Formula, Symmetry, Functional, Remark, Top optical phonon [cm-1]
Al4GdY, F-43m, PET-OMat-S (machine-learned potential), without LO-TO splitting, 380
HfGeO4, Cmmm, DFT-LDA, without LO-TO splitting, 817